With r2SCAN, we obtain for MnCr2O6 in P42/mnm a density of 5.03 g/cm³, an energy above competing phases of 17 meV/atom, a cohesive energy of 5.14 eV/atom and a states at Fermi level of 0.13 per eV per atom. Experimentally, TiO2 (I41/amd) has a density of 3.89 g/cm³ (anatase) and a cohesive energy of 6.5625 eV per atom (anatase, 0 K). With r2SCAN, we obtain for anatase (TiO2) a density of 3.88 g/cm³, an energy above competing phases of -151 meV/atom and a cohesive energy of 6.78 eV/atom. Calculations on LiCaLaWO6 in P-1, #2 with r2SCAN yield a density of 6.35 g/cm³, an energy above competing phases of 16 meV/atom and a cohesive energy of 6.26 eV/atom. With r2SCAN, we obtain for WMo2BC in Cmcm, #63 (NM calculation) a density of 11.40 g/cm³, a cohesive energy of 6.83 eV/atom and a states at Fermi level of 0.42 per eV per atom. With r2SCAN, we obtain for K8OsTa7O23N in P4mm a density of 7.03 g/cm³, an energy above competing phases of 40 meV/atom and a cohesive energy of 6.18 eV/atom. With PBEsol, we obtain for Hf2In4Sn in P4/mbm, #127 a density of 9.79 g/cm³, an energy above competing phases of 2 meV/atom and a states at Fermi level of 0.42 per eV per atom. Calculations on Ba3BiO5 in C2/m, #12 with r2SCAN+rVV10 yield a density of 6.66 g/cm³, an energy above competing phases of 25 meV/atom and a cohesive energy of 5.00 eV/atom. With r2SCAN, we obtain for RhIr3Si2 in P-4m2, #115 a density of 13.90 g/cm³, an energy above competing phases of 40 meV/atom, a cohesive energy of 6.61 eV/atom and a states at Fermi level of 0.78 per eV per atom. Calculations on PdAl4F15 in C2 with r2SCAN yield a density of 3.77 g/cm³, an energy above competing phases of 39 meV/atom and a cohesive energy of 4.94 eV/atom. Calculations on NaDyCu6O8 in Pm-3 with r2SCANh yield a density of 6.87 g/cm³. With r2SCAN, we obtain for HfTaN in P4/nmm, #129 a density of 14.69 g/cm³, an energy above competing phases of 48 meV/atom, a cohesive energy of 7.60 eV/atom and a states at Fermi level of 0.44 per eV per atom. Calculations on Na4Li3Ba8AgTe8F8 in Pmm2, #25 with r2SCAN+rVV10 yield a density of 5.04 g/cm³, an energy above competing phases of 29 meV/atom and a cohesive energy of 4.32 eV/atom. With r2SCAN+rVV10, we obtain for Ca3GeSe3S in R3m, #160 a density of 3.87 g/cm³, an energy above competing phases of 26 meV/atom and a cohesive energy of 4.56 eV/atom. Calculations on Au4GeAs7 in P1, #1 with r2SCAN yield a density of 8.56 g/cm³, an energy above competing phases of 77 meV/atom, a cohesive energy of 3.12 eV/atom and a states at Fermi level of 0.44 per eV per atom. Calculations on ordered Cu2Te0.5S0.5 in C222_1, #20 with r2SCAN+rVV10 yield a density of 6.87 g/cm³, an energy above competing phases of 99 meV/atom and a cohesive energy of 3.73 eV/atom. With r2SCAN+rVV10, we obtain for (H3O)2(N2O5)(NO3)2 in P-1, #2 a density of 1.83 g/cm³, an energy above competing phases of 25 meV/atom and a cohesive energy of 3.62 eV/atom. With r2SCAN, we obtain for BaSrInTaO6 in I-4, #82 a density of 7.37 g/cm³, an energy above competing phases of 14 meV/atom and a cohesive energy of 6.09 eV/atom. With r2SCAN, we obtain for Na2MgAl10O16F2 in P3m1, #156 a density of 2.98 g/cm³ and a cohesive energy of 6.03 eV/atom. With r2SCAN+U, we obtain for Fe4Sb2O9 in P321, #150 a density of 4.81 g/cm³ and an energy above competing phases of 42 meV/atom. Calculations on MgPtAu4Sc2O8 in C2/m with r2SCAN yield a density of 9.56 g/cm³, an energy above competing phases of 22 meV/atom and a cohesive energy of 4.98 eV/atom. With r2SCAN, we obtain for Ti2CuAuSi2 in P-4m2, #115 a density of 7.65 g/cm³, an energy above competing phases of 71 meV/atom, a cohesive energy of 4.81 eV/atom and a states at Fermi level of 0.43 per eV per atom. Calculations on Ni2InO4 in Fd-3m with r2SCAN yield a density of 6.43 g/cm³, an energy above competing phases of 63 meV/atom, a cohesive energy of 4.63 eV/atom and a states at Fermi level of 0.45 per eV per atom. With r2SCAN, we obtain for AcSn3 in Pm-3m, #221 a density of 8.16 g/cm³, a cohesive energy of 3.82 eV/atom and a states at Fermi level of 0.68 per eV per atom. With r2SCAN+rVV10, we obtain for BiAs2PO6 in P-1, #2 a density of 5.43 g/cm³ and a cohesive energy of 4.38 eV/atom.